DFT results

Q: What does B3LYP-D4/C-PCM give for the first transition state along the H3PO4-mediated Si–O hydrolysis pathway of an aqueous Si(OSiH3)(OH)F-OSiH3 cluster representing SiO2 (3 further explicit waters, etchant at 1 mol/L, associative path; at this point: Si-O forms)?
A: The d(Si–O) for the bond to the leaving group is 1.639 Å, the absolute value of the imaginary frequency is 135 cm-1, the interatomic distance r(Si-O) for the developing bond is 2.324 Å and the bond angle between the attacking and departing groups is 80 °.

Q: What does B3LYP-D4/C-PCM give for the second transition state in the aqueous cleavage of the Si-O bond of SiF3-OSi(OH)F2 (a cluster model of SiO2) by HF with H3O⁺ (3 further explicit waters, etchant at 1 mol/L, its parts already together, associative path; at this point: Si-O forms)?
A: The d(Si–O) for the bond to the leaving group is 1.686 Å, the absolute value of the imaginary frequency is 58 cm-1, the interatomic distance r(Si-O) for the developing bond is 2.824 Å and the bond angle between the attacking and departing groups is 75 °.

Task: estimate the B3LYP-D4/C-PCM result for the third intermediate in the aqueous cleavage of the Si-O bond of SiF3-OSi(OH)3 (a cluster model of SiO2) by H3PO4 with H3O⁺ (3 further explicit waters, etchant at 1 mol/L, its parts already together, associative path; at this point: adduct).
Answer: d(Si–O) for the bond to the leaving group 1.936 Å

Q: What does B3LYP-D4/C-PCM give for TS2 for Si–O bond cleavage in Si(OH)2F-OSiH3 (SiO2 cluster model) by aqueous H2PO4⁻ (3 further explicit waters, etchant at 1 mol/L, associative path; at this point: H transfer)?
A: The d(Si–O) for the bond to the leaving group is 1.882 Å and the absolute value of the imaginary frequency is 474 cm-1.

Task: estimate the B3LYP-D4/C-PCM result for aqueous Si(OH)2-O in the ring Si(OH)2O(Si(OH)2O) (reactant, before attack at the bond written as a dash).
Answer: d(Si–O) for the bond to the leaving group 1.678 Å

Task: estimate the B3LYP-D4/C-PCM result for TS3 for Si–O cleavage by NH3 in the SiO2 cluster model Si(OH)2F-OSi(OH)3 in aqueous solution (3 further explicit waters, etchant at 1 mol/L, associative path; at this point: 3 H transfers).
Answer: d(Si–O) for the bond to the leaving group 1.819 Å and absolute value of the imaginary frequency 583 cm-1

Q: What does B3LYP-D4/C-PCM give for the third transition state in the aqueous cleavage of the Si-O bond of Si(OSiH3)2Cl-OSiH3 (a cluster model of SiO2) by water (helped by H3PO4) (3 further explicit waters, etchant at 1 mol/L, associative path; at this point: 2 H transfers)?
A: The d(Si–O) for the bond to the leaving group is 1.830 Å and the absolute value of the imaginary frequency is 591 cm-1.

Task: estimate the B3LYP-D4/C-PCM result for the first intermediate in the aqueous cleavage of the Si-O bond of Si(OSiH3)F2-OSiH3 (a cluster model of SiO2) by F⁻ with NH4⁺ (3 further explicit waters, etchant at 1 mol/L, its parts already together, associative path; at this point: adduct).
Answer: d(Si–O) for the bond to the leaving group 1.670 Å

Q: What does B3LYP-D4/C-PCM give for the third intermediate in the aqueous cleavage of the Si-O bond of SiF3-OAs(OH)2 (a cluster model of arsenic-doped oxide) by H3PO4 (3 further explicit waters, etchant at 1 mol/L, associative path; at this point: adduct)?
A: The d(Si–O) for the bond to the leaving group is 1.865 Å.

Task: estimate the B3LYP-D4/C-PCM result for the fourth transition state in the aqueous cleavage of the Si-O bond of SiF3-OSi(OH)F2 (a cluster model of SiO2) by HF with H3O⁺ (3 further explicit waters, etchant at 1 mol/L, its parts already together, associative path; at this point: Si-O breaks).
Answer: d(Si–O) for the bond to the leaving group 2.956 Å and absolute value of the imaginary frequency 45 cm-1

Task: estimate the ωB97X-D3(BJ) result for the gas-phase reaction Si(OCH3)3(CH2CH2CH3) + SiH(OSiH3)3 → SiH(OCH3)2(CH2CH2CH3) + Si(OCH3)(OSiH3)3 (second reactant: a molecular model of a hydride; surface modeled: silica).
Answer: length of the reacting Si–O bond in the first reactant 1.64 Å, Mayer bond order of the reacting Si-O bond in the first reactant 1.21, q_Hirshfeld(Si) in the first reactant 0.51 e, Si–H bond length (reacting bond, second reactant) 1.47 Å, Mayer bond order of the reacting Si-H bond in the second reactant 0.97 and Hirshfeld atomic charge of Si at the reaction center in reactant 2 0.56 e

Task: estimate the B3LYP-D4/C-PCM result for TS3 for Si–O cleavage by HF in the SiO2 cluster model Si(OSiH3)(OH)2-OH in aqueous solution (3 further explicit waters, etchant at 1 mol/L, associative path; at this point: Si-O breaks).
Answer: d(Si–O) for the bond to the leaving group 2.299 Å and absolute value of the imaginary frequency 155 cm-1

Task: estimate the B3LYP-D4/C-PCM result for the second transition state in the aqueous cleavage of the Si-O bond of Si(OH)2F-OSi(OH)3 (a cluster model of SiO2) by water (helped by acetic acid) (3 further explicit waters, etchant at 1 mol/L, associative path; at this point: 2 H transfers).
Answer: d(Si–O) for the bond to the leaving group 1.837 Å and absolute value of the imaginary frequency 475 cm-1

Task: estimate the B3LYP-D4/C-PCM result for the first transition state in the aqueous cleavage of the Si-O bond of Si(OSiH3)2(OH)-OSiH3 (a cluster model of SiO2) by water (helped by acetic acid) (3 further explicit waters, etchant at 1 mol/L, associative path; at this point: Si-O forms).
Answer: d(Si–O) for the bond to the leaving group 1.707 Å, absolute value of the imaginary frequency 95 cm-1, interatomic distance r(Si-O) for the developing bond 2.248 Å and bond angle between the attacking and departing groups 180 °

Task: estimate the B3LYP-D4/C-PCM result for the second intermediate species formed when an aqueous HF2⁻ ion breaks the silicon–oxygen bond of the SiO2 model compound Si(OSiH3)2(OH)-OSiH3 (3 further explicit waters, etchant at 1 mol/L, associative path; at this point: adduct).
Answer: d(Si–O) for the bond to the leaving group 1.898 Å, new Si–F bond length 1.706 Å and ∠(new bond, bond to LG) 177 °

Task: estimate the B3LYP-D4/C-PCM result for the first intermediate in the aqueous cleavage of the Si-O bond of Si(OH)2F-OSi(OH)3 (a cluster model of SiO2) by HF with acetic acid (3 further explicit waters, etchant at 1 mol/L, its parts already together, associative path; at this point: adduct).
Answer: d(Si–O) for the bond to the leaving group 1.655 Å

Q: What does ωB97X-D3(BJ) give for the transition state of the gas-phase ligand exchange Cu(acac)2 + SiH3N(CH3)2 → Cu(N(CH3)2)(acac) + SiH3OC(CH3)(CHC(CH3)(O)) (doublet path; acac: acetylacetonate)?
A: The Si···O separation in the nascent bond is 1.68 Å and the Mayer's bond order for the nascent silicon-oxygen bond is 0.94.

Q: What does B3LYP-D4/C-PCM give for the second intermediate in the aqueous cleavage of the Si-O bond of SiF3-OSi(NH2)3 (a cluster model of silicon oxynitride) by OH⁻ (3 further explicit waters, etchant at 1 mol/L, associative path; at this point: adduct)?
A: The d(Si–O) for the bond to the leaving group is 1.644 Å.

Q: What does B3LYP-D4/C-PCM give for the second transition state in the aqueous cleavage of the Si-O bond of Si(OH)3-OB(OH)3⁻ (a cluster model of borosilicate glass) by F⁻ (3 further explicit waters, etchant at 1 mol/L, associative path; at this point: H transfer) (remark: continuum solvation is poor at so high a charge)?
A: The d(Si–O) for the bond to the leaving group is 1.862 Å and the absolute value of the imaginary frequency is 368 cm-1.

Task: estimate the B3LYP-D4/C-PCM result for the fourth transition state in the aqueous cleavage of the Si-O bond of SiF3-OSi(OH)3 (a cluster model of SiO2) by HF with H3O⁺ (3 further explicit waters, etchant at 1 mol/L, its parts already together, associative path; at this point: Si-O breaks).
Answer: d(Si–O) for the bond to the leaving group 3.108 Å and absolute value of the imaginary frequency 49 cm-1

Task: estimate the ωB97X-D3(BJ) result for the gas-phase reaction SiCl(CH3)3 + C6H5OH → Si(CH3)3(OC6H5) + HCl (second reactant: a molecular model of a phenolic hydroxyl; surface modeled: an oxidised carbon mask, or a resist).
Answer: new Si–O bond length in the first product 1.67 Å, Mayer bond order between the newly bonded Si and O atoms in the first product 1.07, q_Si (Hirshfeld, product 1) 0.44 e, r(H–Cl) for the bond formed in the second product 1.28 Å and MBO of the newly formed H–Cl bond in product 2 0.99

Q: What does B3LYP-D4/C-PCM give for the first intermediate in Si–O bond rupture by aqueous HF2⁻ attack on a Si(OH)F2–OSiH3 cluster representing SiO2 (4 further explicit waters, etchant at 1 mol/L, associative path; at this point: adduct)?
A: The d(Si–O) for the bond to the leaving group is 1.678 Å.

Task: estimate the B3LYP-D4/C-PCM result for the third transition state in the aqueous cleavage of the Si-O bond of Si(OSiH3)(OH)2-OSiH3 (a cluster model of SiO2) by acetic acid (3 further explicit waters, etchant at 1 mol/L, associative path; at this point: Si-O breaks).
Answer: d(Si–O) for the bond to the leaving group 2.346 Å and absolute value of the imaginary frequency 123 cm-1

Q: What does B3LYP-D4/C-PCM give for the intermediate in the aqueous cleavage of the Si-O bond of SiH(SiH3)2-OH (a cluster model of silicon) by HF2⁻ (3 further explicit waters, etchant at 1 mol/L, associative path; at this point: adduct)?
A: The d(Si–O) for the bond to the leaving group is 1.887 Å, the new Si–F bond length is 1.806 Å and the ∠(new bond, bond to LG) is 176 °.

Task: estimate the B3LYP-D4/C-PCM result for the intermediate in the aqueous cleavage of the Si-O bond of Si(CH3)3-OSi(OH)3 (a cluster model of a silylated oxide or low-k film) by OH⁻ (3 further explicit waters, etchant at 1 mol/L, associative path; at this point: adduct).
Answer: d(Si–O) for the bond to the leaving group 1.871 Å

Task: estimate the ωB97X-D3(BJ) result for the gas-phase reaction Si(OCH3)3(CH2CH2CH3) + Si(OH)3(Si(OH)3) → Si(OCH3)2(Si(OH)3)(CH2CH2CH3) + Si(OH)3(OCH3) (second reactant: a molecular model of an oxygen vacancy, which is an Si-Si bond; surface modeled: silica).
Answer: length of the reacting Si–O bond in the first reactant 1.64 Å, Mayer bond order of the reacting Si-O bond in the first reactant 1.21, q_Hirshfeld(Si) in the first reactant 0.51 e, Si–Si distance of the second reactant's reacting bond 2.32 Å, Mayer bond order of the reacting Si–Si bond in the second reactant 0.88 and Hirshfeld atomic charge of Si at the reaction center in reactant 2 0.42 e

Task: estimate the B3LYP-D4/C-PCM result for the first intermediate in the aqueous cleavage of the Si-O bond of SiF3-OPO(OH)2 (a cluster model of phosphosilicate glass) by HF (3 further explicit waters, etchant at 1 mol/L, associative path; at this point: adduct).
Answer: d(Si–O) for the bond to the leaving group 1.683 Å

Task: estimate the B3LYP-D4/C-PCM result for the second transition state in the aqueous cleavage of the Si-O bond of Si(CH3)2(OH)-OSi(OH)3 (a cluster model of a low-k organosilicate) by acid hydrolysis with H3O⁺ (3 further explicit waters, etchant at 1 mol/L, associative path; at this point: Si-O breaks).
Answer: d(Si–O) for the bond to the leaving group 2.239 Å and absolute value of the imaginary frequency 79 cm-1

Q: What does B3LYP-D4/C-PCM give for the third transition state in the aqueous cleavage of the Si-O bond of Si(OSiH3)2(NH2)-OSiH3 (a cluster model of silicon oxynitride) by water (helped by H3PO4) (3 further explicit waters, etchant at 1 mol/L, associative path; at this point: Si-O breaks and H transfer)?
A: The d(Si–O) for the bond to the leaving group is 2.343 Å and the absolute value of the imaginary frequency is 141 cm-1.

Task: estimate the B3LYP-D4/C-PCM result for the third transition state in the aqueous cleavage of the Si-O bond of SiF3-OAs(OH)2 (a cluster model of arsenic-doped oxide) by water (3 further explicit waters, in pure water, associative path; at this point: H transfer).
Answer: d(Si–O) for the bond to the leaving group 1.709 Å and absolute value of the imaginary frequency 488 cm-1

Q: What does B3LYP-D4/C-PCM give for the second intermediate in the aqueous cleavage of the Si-O bond of Si(OH)-O at a corner of the cage Si4O6, whose other corners bear H (a cluster model of SiO2) by water (3 further explicit waters, in pure water, associative path; at this point: adduct)?
A: The d(Si–O) for the bond to the leaving group is 1.799 Å.

Q: What does B3LYP-D4/C-PCM give for the intermediate in the aqueous cleavage of the Si-O bond of Si(OCH3)2(CH2CH2CH3)-OCH3 by OH⁻ (3 further explicit waters, etchant at 1 mol/L, associative path; at this point: adduct)?
A: The d(Si–O) for the bond to the leaving group is 1.831 Å.